Calculated properties

YAG garnet, boron substitutional on aluminum, substitutional on Wyckoff letter d (multiplicity 24), surrounded by 4 oxygen atoms averaging 1.77 Å away / r2SCAN with HSE06 band edges + a polaron self-interaction correction (remark: a charge may not be stable) / zero-phonon energy for electron capture at a centre of charge +1 4.79 eV / structural relaxation energy after a defect of charge +1 captures an electron 1.60 eV / mean phonon energy E<sub>ph</sub> for capture of an electron by the +1 charge state 76 meV / lower bound on the HR factor for electron capture at charge +1 21.0 / classical energy barrier to non-radiative electron capture by the defect in charge state +1 1.59 eV / emission FWHM at 300 K for electron capture in charge state +1 0.87 eV
monoclinic hafnium oxide in P2<sub>1</sub>/c, gold substitutional on hafnium / r2SCAN with HSE06 band edges (remark: a charge may not be stable) / zero-phonon line (ZPL) for hole capture at q = -2 3.28 eV / relaxation energy for hole capture in charge state -2 1.07 eV / mean phonon energy ħω for hole capture at q = -2 61 meV / Huang–Rhys factor (lower bound) for hole capture in the -2 charge state 17.5 / classical barrier height E<sub>b</sub> for nonradiative h⁺ capture at q = -2 1.14 eV / emission bandwidth at 300 K for hole capture by a center of charge -2 0.66 eV
4H-SiC in P63mc, Co on Si's site, on the 2b site with 4 C neighbours at a mean 1.89 Å / HSE06 hybrid DFT (remark: this method missed its lab check on levels) / zero-phonon line (ZPL) for hole capture at q = -2 1.84 eV / relaxation energy for hole capture in charge state -2 0.28 eV / mean phonon energy ħω for hole capture at q = -2 93 meV / Huang–Rhys factor (lower bound) for hole capture in the -2 charge state 3.0 / classical barrier height E<sub>b</sub> for nonradiative h⁺ capture at q = -2 2.17 eV / emission peak energy for radiative hole capture in charge state -2 1.56 eV
zinc-blende AlAs in F-43m, interstitial Ni / DD-RSH-CAM (remark: a lower state may be missing; this method missed its lab check on levels) / zero-phonon energy for electron capture at a centre of charge +2 1.61 eV / structural relaxation energy after a defect of charge +2 captures an electron 0.24 eV / peak photon energy emitted if electron capture by the +2 charge state is radiative 1.36 eV / emission FWHM at 300 K for electron capture in charge state +2 0.29 eV
In3AlAs4 in P-43m, interstitial Co, an ordered alloy / HSE06 hybrid DFT (remark: a lower state may be missing; a charge may not be stable; this method missed its lab check on levels) / zero-phonon energy for electron capture at a centre of charge +2 0.76 eV
cubic strontium titanate, cobalt substitutional on titanium / r2SCAN with HSE06 band edges (remark: this method missed its lab check on levels) / zero-phonon energy for electron capture at a centre of charge 0 2.15 eV / structural relaxation energy after a defect of charge 0 captures an electron 0.71 eV / mean phonon energy E<sub>ph</sub> for capture of an electron by the 0 charge state 77 meV / lower bound on the HR factor for electron capture at charge 0 9.2 / classical energy barrier to non-radiative electron capture by the defect in charge state 0 0.74 eV / emission FWHM at 300 K for electron capture in charge state 0 0.58 eV
CaF2 in Fm-3m, vanadium (V, which isn't a vacancy) on Ca's site / r2SCAN with HSE06 band edges (remark: this method missed its lab check on levels) / zero-phonon line (ZPL) for hole capture at q = 0 5.63 eV / relaxation energy for hole capture in charge state 0 2.07 eV / mean phonon energy ħω for hole capture at q = 0 42 meV / Huang–Rhys factor (lower bound) for hole capture in the 0 charge state 48.8 / classical barrier height E<sub>b</sub> for nonradiative h⁺ capture at q = 0 1.53 eV / emission bandwidth at 300 K for hole capture by a center of charge 0 0.85 eV
wurtzite AlN in P63mc, Hf on Al's site / DD-RSH-CAM (remark: a lower state may be missing; this method missed its lab check on levels) / zero-phonon line (ZPL) for hole capture at q = 0 5.57 eV / relaxation energy for hole capture in charge state 0 1.03 eV / mean phonon energy ħω for hole capture at q = 0 76 meV / Huang–Rhys factor (lower bound) for hole capture in the 0 charge state 13.5 / classical barrier height E<sub>b</sub> for nonradiative h⁺ capture at q = 0 5.04 eV / emission peak energy for radiative hole capture in charge state 0 4.54 eV
zirconia in Pca2<sub>1</sub>, zinc in an interstitial position / r2SCAN with HSE06 band edges (remark: a lower state may be missing) / zero-phonon line (ZPL) for hole capture at q = 0 3.88 eV / relaxation energy for hole capture in charge state 0 1.14 eV / mean phonon energy ħω for hole capture at q = 0 60 meV / Huang–Rhys factor (lower bound) for hole capture in the 0 charge state 19.2 / classical barrier height E<sub>b</sub> for nonradiative h⁺ capture at q = 0 1.64 eV / emission bandwidth at 300 K for hole capture by a center of charge 0 0.68 eV
ZB gallium arsenide, barium substitutional on gallium / DD-RSH-CAM (remark: this method missed its lab check on levels) / zero-phonon energy for electron capture at a centre of charge 0 0.89 eV / structural relaxation energy after a defect of charge 0 captures an electron 0.36 eV / mean phonon energy E<sub>ph</sub> for capture of an electron by the 0 charge state 19 meV / classical energy barrier to non-radiative electron capture by the defect in charge state 0 0.19 eV / peak photon energy emitted if electron capture by the 0 charge state is radiative 0.52 eV / emission FWHM at 300 K for electron capture in charge state 0 0.33 eV
CuAu-ordered Ga<sub>0.5</sub>Al<sub>0.5</sub>As, molybdenum substitutional on aluminum, ordered phase of the alloy / r2SCAN with HSE06 band edges / zero-phonon line (ZPL) for hole capture at q = 0 1.03 eV / relaxation energy for hole capture in charge state 0 0.07 eV / emission bandwidth at 300 K for hole capture by a center of charge 0 0.14 eV
2H-molybdenum disulfide, iodine substitutional on sulfur / HSE06 hybrid DFT (remark: this method missed its lab check on levels) / zero-phonon line (ZPL) for hole capture at q = 0 0.93 eV / relaxation energy for hole capture in charge state 0 0.16 eV / mean phonon energy ħω for hole capture at q = 0 28 meV / Huang–Rhys factor (lower bound) for hole capture in the 0 charge state 5.5 / classical barrier height E<sub>b</sub> for nonradiative h⁺ capture at q = 0 0.98 eV / emission peak energy for radiative hole capture in charge state 0 0.78 eV
beta-silicon nitride, palladium substitutional on silicon / DD-RSH-CAM / zero-phonon energy for electron capture at a centre of charge -1 3.72 eV / structural relaxation energy after a defect of charge -1 captures an electron 0.75 eV / mean phonon energy E<sub>ph</sub> for capture of an electron by the -1 charge state 100 meV / lower bound on the HR factor for electron capture at charge -1 7.5 / classical energy barrier to non-radiative electron capture by the defect in charge state -1 2.95 eV / peak photon energy emitted if electron capture by the -1 charge state is radiative 2.97 eV
ordered Hf<sub>0.5</sub>Zr<sub>0.5</sub>O<sub>2</sub> in P2<sub>1</sub>, carbon substitutional on hafnium, ordered phase of the alloy / DD-RSH-CAM (remark: a charge may not be stable) / zero-phonon energy for electron capture at a centre of charge +1 5.04 eV / structural relaxation energy after a defect of charge +1 captures an electron 1.42 eV / mean phonon energy E<sub>ph</sub> for capture of an electron by the +1 charge state 56 meV / lower bound on the HR factor for electron capture at charge +1 25.2 / classical energy barrier to non-radiative electron capture by the defect in charge state +1 2.30 eV / peak photon energy emitted if electron capture by the +1 charge state is radiative 3.62 eV
wurtzite ZnO in P63mc, interstitial Fe / r2SCAN with HSE06 band edges (remark: a lower state may be missing; an unsure finite-size correction) / zero-phonon energy for electron capture at a centre of charge +3 1.47 eV / structural relaxation energy after a defect of charge +3 captures an electron 0.96 eV
magnesium oxide in Fm-3m, chromium substitutional on magnesium / r2SCAN with HSE06 band edges (remark: this method missed its lab check on levels) / zero-phonon line (ZPL) for hole capture at q = 0 4.84 eV / relaxation energy for hole capture in charge state 0 1.55 eV / mean phonon energy ħω for hole capture at q = 0 68 meV / Huang–Rhys factor (lower bound) for hole capture in the 0 charge state 22.6 / classical barrier height E<sub>b</sub> for nonradiative h⁺ capture at q = 0 1.74 eV / emission bandwidth at 300 K for hole capture by a center of charge 0 0.82 eV